{"compound": "CdI2-type manganese iodide", "lab value": "density = 5.01 g/cm³, cohesive energy = 2.64 eV per atom (heats of formation)", "method": "r²SCAN+rVV10", "D_calc [g/cm3]": 5.12, "energy relative to competing phases [meV atom⁻¹]": -313, "atomisation energy per atom [eV per atom]": 2.94}